rev-vdW-DF2 predicts that the band of the C-H stretch of CH bonded to two C and Mg (5 modes per cell) at the reacting site after the step O-SiMe3* + MgCp2 → O-Mg(C5H5)* + Si(C5H5)Me3 (earlier: SiMe3(NMe2) binds at O-H and loses NMe2 as HNMe2) on α-cristobalite SiO2(101) with 4.9 single silanols per nm² (1.6 nm² cell) (remark: not checked against measurements; the product may have lower forms) has an infrared intensity (per cell, field normal to the surface) of 1.1 km/mol.